{"compound": "BaSn2S5", "space_group": "Pccn", "system": "electrons", "method": "HSE06 + spin-orbit coupling", "Seebeck coefficient at 600 K (doping 1e+18 per cm³) [μV/K]": -493, "Seebeck coefficient at 600 K (doping 1e+19 per cm³) [μV/K]": -300, "Seebeck coefficient at 600 K (doping 1e+20 per cm³) [μV/K]": -143, "Seebeck coefficient at 600 K (doping 1e+21 per cm³) [μV/K]": -77}
{"compound": "Cd4TeSeS2", "space_group": "I-42m", "system": "holes", "method": "HSE06 + spin-orbit coupling", "Seebeck coefficient at 600 K (doping 1e+18 per cm³) [μV/K]": 594, "Seebeck coefficient at 600 K (doping 1e+19 per cm³) [μV/K]": 399, "Seebeck coefficient at 600 K (doping 1e+20 per cm³) [μV/K]": 225, "Seebeck coefficient at 600 K (doping 1e+21 per cm³) [μV/K]": 99}
{"compound": "stannite-type Ag2ZnSnS4", "system": "mobile holes (h⁺)", "method": "r²SCAN + spin-orbit coupling", "remark": "The undoped crystal's own electrons and holes change the coefficient by 10 μV/K or more up to 10¹⁸ per cm³ at 600 K and up to 10¹⁹ at 900 K, and the second set's often at heavier doping and lower temperature too. Those values, of which some even have their sign reversed, hang on the gap, and on giving electrons and holes the same relaxation time. r2SCAN usually makes a gap too narrow. HSE06 gives these bands a gap of 1.34 eV", "Seebeck coefficient at 600 K (doping 1e+18 per cm³) [μV/K]": 655, "Seebeck coefficient at 600 K (doping 1e+19 per cm³) [μV/K]": 481, "Seebeck coefficient at 600 K (doping 1e+20 per cm³) [μV/K]": 288, "Seebeck coefficient at 600 K (doping 1e+21 per cm³) [μV/K]": 131}
{"compound": "Al2GeS", "space_group": "I-42d, no. 122", "system": "mobile holes (h⁺)", "method": "r²SCAN + spin-orbit coupling", "Seebeck coefficient at 600 K (doping 1e+18 per cm³) [μV/K]": 756, "Seebeck coefficient at 600 K (doping 1e+19 per cm³) [μV/K]": 558, "Seebeck coefficient at 600 K (doping 1e+20 per cm³) [μV/K]": 363, "Seebeck coefficient at 600 K (doping 1e+21 per cm³) [μV/K]": 189}
{"compound": "TaS4", "space_group": "C2/c, no. 15", "system": "mobile holes (h⁺)", "method": "r²SCAN + spin-orbit coupling", "remark": "The undoped crystal's own electrons and holes change the coefficient by 10 μV/K or more up to 10¹⁸ per cm³ at 600 K and up to 10¹⁹ at 900 K, and the second set's often at heavier doping and lower temperature too. Those values hang on the gap, and on giving electrons and holes the same relaxation time. r2SCAN usually makes a gap too narrow. HSE06 gives these bands a gap of 1.29 eV", "Seebeck coefficient at 600 K (doping 1e+18 per cm³) [μV/K]": 562, "Seebeck coefficient at 600 K (doping 1e+19 per cm³) [μV/K]": 484, "Seebeck coefficient at 600 K (doping 1e+20 per cm³) [μV/K]": 288, "Seebeck coefficient at 600 K (doping 1e+21 per cm³) [μV/K]": 97}
{"compound": "AlSiTe", "space_group": "R-3m, no. 166", "system": "conduction electrons", "method": "r²SCAN + spin-orbit coupling", "remark": "The undoped crystal's own electrons and holes change the coefficient by 10 μV/K or more up to 10¹⁸ per cm³ at 900 K, and the second set's often at heavier doping and lower temperature too. Those values hang on the gap, and on giving electrons and holes the same relaxation time. r2SCAN usually makes a gap too narrow. HSE06 gives these bands a gap of 1.44 eV", "Seebeck coefficient at 600 K (doping 1e+18 per cm³) [μV/K]": -689, "Seebeck coefficient at 600 K (doping 1e+19 per cm³) [μV/K]": -491, "Seebeck coefficient at 600 K (doping 1e+20 per cm³) [μV/K]": -296, "Seebeck coefficient at 600 K (doping 1e+21 per cm³) [μV/K]": -120}
{"compound": "SrMgSi", "space_group": "Pnma, no. 62", "system": "mobile holes (h⁺)", "method": "r²SCAN + spin-orbit coupling", "remark": "The undoped crystal's own electrons and holes change the coefficient by 10 μV/K or more up to 10¹⁸ per cm³ at 300 K, up to 10¹⁹ at 600 K and up to 10²⁰ at 900 K, and the second set's often at heavier doping and lower temperature too. Those values, of which some even have their sign reversed, hang on the gap, and on giving electrons and holes the same relaxation time. r2SCAN usually makes a gap too narrow. HSE06 gives these bands a gap of 0.35 eV", "Seebeck coefficient at 600 K (doping 1e+18 per cm³) [μV/K]": -39, "Seebeck coefficient at 600 K (doping 1e+19 per cm³) [μV/K]": 212, "Seebeck coefficient at 600 K (doping 1e+20 per cm³) [μV/K]": 197, "Seebeck coefficient at 600 K (doping 1e+21 per cm³) [μV/K]": 70}
{"compound": "Ca2MgAl2Si3O12", "space_group": "P1, no. 1", "system": "conduction electrons", "method": "HSE06 + spin-orbit coupling", "Seebeck coefficient at 600 K (doping 1e+18 per cm³) [μV/K]": -478, "Seebeck coefficient at 600 K (doping 1e+19 per cm³) [μV/K]": -283, "Seebeck coefficient at 600 K (doping 1e+20 per cm³) [μV/K]": -113}
{"compound": "Na2LiAlF6", "space_group": "P21/c", "system": "electrons", "method": "HSE06 + spin-orbit coupling", "Seebeck coefficient at 600 K (doping 1e+18 per cm³) [μV/K]": -514, "Seebeck coefficient at 600 K (doping 1e+19 per cm³) [μV/K]": -318, "Seebeck coefficient at 600 K (doping 1e+20 per cm³) [μV/K]": -139}
{"compound": "SrBr2·H2O", "space_group": "Pnma, no. 62", "system": "mobile holes (h⁺)", "method": "r²SCAN + spin-orbit coupling", "Seebeck coefficient at 600 K (doping 1e+18 per cm³) [μV/K]": 660, "Seebeck coefficient at 600 K (doping 1e+19 per cm³) [μV/K]": 462, "Seebeck coefficient at 600 K (doping 1e+20 per cm³) [μV/K]": 270, "Seebeck coefficient at 600 K (doping 1e+21 per cm³) [μV/K]": 112}
{"compound": "Ti(AsO4)F", "space_group": "C2/c, no. 15", "system": "conduction electrons", "method": "HSE06 + spin-orbit coupling", "Seebeck coefficient at 600 K (doping 1e+18 per cm³) [μV/K]": -772, "Seebeck coefficient at 600 K (doping 1e+19 per cm³) [μV/K]": -574, "Seebeck coefficient at 600 K (doping 1e+20 per cm³) [μV/K]": -376, "Seebeck coefficient at 600 K (doping 1e+21 per cm³) [μV/K]": -186}
{"compound": "Bi3NbO7", "space_group": "P-1, no. 2", "system": "conduction electrons", "method": "HSE06 + spin-orbit coupling", "Seebeck coefficient at 600 K (doping 1e+18 per cm³) [μV/K]": -726, "Seebeck coefficient at 600 K (doping 1e+19 per cm³) [μV/K]": -527, "Seebeck coefficient at 600 K (doping 1e+20 per cm³) [μV/K]": -329, "Seebeck coefficient at 600 K (doping 1e+21 per cm³) [μV/K]": -130}
{"compound": "ordered W0.75Mo0.25Se1.5S0.5", "space_group": "P3m1, no. 156", "system": "conduction electrons", "method": "HSE06 + spin-orbit coupling", "Seebeck coefficient at 600 K (doping 1e+18 per cm³) [μV/K]": -489, "Seebeck coefficient at 600 K (doping 1e+19 per cm³) [μV/K]": -292, "Seebeck coefficient at 600 K (doping 1e+20 per cm³) [μV/K]": -103}
{"compound": "AgAuCl4", "space_group": "C2/c, no. 15", "system": "conduction electrons", "method": "r²SCAN + spin-orbit coupling", "remark": "The undoped crystal's own electrons and holes change the coefficient by 10 μV/K or more up to 10¹⁸ per cm³ at 600 K and up to 10¹⁹ at 900 K, and the second set's often at heavier doping and lower temperature too. Those values hang on the gap, and on giving electrons and holes the same relaxation time. r2SCAN usually makes a gap too narrow. HSE06 gives these bands a gap of 1.83 eV", "Seebeck coefficient at 600 K (doping 1e+18 per cm³) [μV/K]": -606, "Seebeck coefficient at 600 K (doping 1e+19 per cm³) [μV/K]": -428, "Seebeck coefficient at 600 K (doping 1e+20 per cm³) [μV/K]": -236, "Seebeck coefficient at 600 K (doping 1e+21 per cm³) [μV/K]": -77}
{"compound": "wurtz-kesterite Ag2CdSnS4", "system": "conduction electrons", "method": "r²SCAN + spin-orbit coupling", "Seebeck coefficient at 600 K (doping 1e+18 per cm³) [μV/K]": -344, "Seebeck coefficient at 600 K (doping 1e+19 per cm³) [μV/K]": -164, "Seebeck coefficient at 600 K (doping 1e+20 per cm³) [μV/K]": -54}
{"compound": "LiRh2Si2", "space_group": "P4/mbm, no. 127", "system": "mobile holes (h⁺)", "method": "HSE06 + spin-orbit coupling", "Seebeck coefficient at 600 K (doping 1e+18 per cm³) [μV/K]": 2, "Seebeck coefficient at 600 K (doping 1e+19 per cm³) [μV/K]": 2, "Seebeck coefficient at 600 K (doping 1e+20 per cm³) [μV/K]": 2, "Seebeck coefficient at 600 K (doping 1e+21 per cm³) [μV/K]": 4}
{"compound": "CuAlTe2", "space_group": "Pm", "system": "holes", "method": "HSE06 + spin-orbit coupling", "Seebeck coefficient at 600 K (doping 1e+18 per cm³) [μV/K]": 516, "Seebeck coefficient at 600 K (doping 1e+19 per cm³) [μV/K]": 324, "Seebeck coefficient at 600 K (doping 1e+20 per cm³) [μV/K]": 169, "Seebeck coefficient at 600 K (doping 1e+21 per cm³) [μV/K]": 81}
{"compound": "ZnGa2S4", "space_group": "P-42m, no. 111", "system": "mobile holes (h⁺)", "method": "HSE06 + spin-orbit coupling", "Seebeck coefficient at 600 K (doping 1e+18 per cm³) [μV/K]": 732, "Seebeck coefficient at 600 K (doping 1e+19 per cm³) [μV/K]": 534, "Seebeck coefficient at 600 K (doping 1e+20 per cm³) [μV/K]": 339, "Seebeck coefficient at 600 K (doping 1e+21 per cm³) [μV/K]": 166}
{"compound": "ErZnAsO", "space_group": "P4/nmm, no. 129", "system": "mobile holes (h⁺)", "method": "r²SCAN + spin-orbit coupling", "Seebeck coefficient at 600 K (doping 1e+18 per cm³) [μV/K]": 662, "Seebeck coefficient at 600 K (doping 1e+19 per cm³) [μV/K]": 464, "Seebeck coefficient at 600 K (doping 1e+20 per cm³) [μV/K]": 275, "Seebeck coefficient at 600 K (doping 1e+21 per cm³) [μV/K]": 104}
{"compound": "BaAu2SnSeS3", "space_group": "P1, no. 1", "system": "mobile holes (h⁺)", "method": "HSE06 + spin-orbit coupling", "Seebeck coefficient at 600 K (doping 1e+18 per cm³) [μV/K]": 519, "Seebeck coefficient at 600 K (doping 1e+19 per cm³) [μV/K]": 322, "Seebeck coefficient at 600 K (doping 1e+20 per cm³) [μV/K]": 141, "Seebeck coefficient at 600 K (doping 1e+21 per cm³) [μV/K]": 35}
{"compound": "MgAl2S4", "space_group": "R-3m", "system": "holes", "method": "HSE06 + spin-orbit coupling", "Seebeck coefficient at 600 K (doping 1e+18 per cm³) [μV/K]": 720, "Seebeck coefficient at 600 K (doping 1e+19 per cm³) [μV/K]": 522, "Seebeck coefficient at 600 K (doping 1e+20 per cm³) [μV/K]": 325, "Seebeck coefficient at 600 K (doping 1e+21 per cm³) [μV/K]": 131}
{"compound": "Sr2In2O5", "space_group": "C2/m", "system": "electrons", "method": "r²SCAN + spin-orbit coupling", "Seebeck coefficient at 600 K (doping 1e+18 per cm³) [μV/K]": -427, "Seebeck coefficient at 600 K (doping 1e+19 per cm³) [μV/K]": -235, "Seebeck coefficient at 600 K (doping 1e+20 per cm³) [μV/K]": -83}
{"compound": "Ca3Ta2O8", "space_group": "C2/c, no. 15", "system": "conduction electrons", "method": "HSE06 + spin-orbit coupling", "remark": "The electrons are so heavy that they may hop rather than move in bands, which the calculation assumes", "Seebeck coefficient at 600 K (doping 1e+18 per cm³) [μV/K]": -795, "Seebeck coefficient at 600 K (doping 1e+19 per cm³) [μV/K]": -596, "Seebeck coefficient at 600 K (doping 1e+20 per cm³) [μV/K]": -398, "Seebeck coefficient at 600 K (doping 1e+21 per cm³) [μV/K]": -201}
{"compound": "Li2ZrF6", "space_group": "C2/c, no. 15", "system": "conduction electrons", "method": "HSE06 + spin-orbit coupling", "remark": "The electrons are so heavy that they may hop rather than move in bands, which the calculation assumes", "Seebeck coefficient at 600 K (doping 1e+18 per cm³) [μV/K]": -814, "Seebeck coefficient at 600 K (doping 1e+19 per cm³) [μV/K]": -615, "Seebeck coefficient at 600 K (doping 1e+20 per cm³) [μV/K]": -416, "Seebeck coefficient at 600 K (doping 1e+21 per cm³) [μV/K]": -214}